Crystal & Space group & System & Functional & Result \\
\hline
CaTaWC & Amm2 & - & r2SCAN meta-GGA & largest atomic moment 0.07 μB; magnetisation 0.00 T; size of the spin polarisation at Fermi level 10 %; lead of parallel spins over the best other order 22 meV per magnetic atom \\
Al$_{6}$B & Pmmm & no spin & r2SCAN meta-GGA & volume 14.6 Å³ per atom \\
Ti$_{2}$CrSn$_{4}$ & C2/m & - & r2SCAN meta-GGA & volume 21.6 Å³ per atom \\
CsCN (11-20) & R3m & - & r2SCAN meta-GGA & surface energy 0.14 J/m² \\
LaFe$_{5}$P$_{3}$ & Cmcm & - & r2SCAN meta-GGA & largest atomic moment 2.58 μB; magnetisation 1.12 T; size of the spin polarisation at Fermi level 17 %; lead of parallel spins over the best other order 7 meV per magnetic atom \\
Mn$_{3}$Ir$_{5}$Al$_{4}$ & P4mm & - & r2SCAN meta-GGA & formation energy -0.78 eV per atom \\
Hf$_{5}$Fe$_{2}$Cu & Cmcm & - & r2SCAN meta-GGA & largest atomic moment 1.77 μB; magnetisation 0.00 T; size of the spin polarisation at Fermi level 0.00 %; lead of parallel spins over the best other order -60.8 meV per magnetic atom \\
CoFe$_{3}$V$_{2}$O$_{10}$ & C2 & - & HSE06 hybrid DFT & mean altermagnetic splitting in HSE06 0.246 eV \\
BaV$_{3}$NS$_{4}$ & Pmmn & - & r2SCAN meta-GGA & density 4.23 g/cm³; energy above competing phases 67 meV/atom; cohesive energy 5.11 eV/atom \\
Sc$_{2}$GeSe$_{5}$ & P1 & - & r²SCAN+rVV10 & volume 24.8 Å³ per atom \\
orthorhombic MoB (010) & - & - & r2SCAN meta-GGA & work function 4.60 eV \\
CuV$_{8}$O$_{20}$ & Pmm2 & - & r2SCAN meta-GGA & formation energy -2.38 eV per atom \\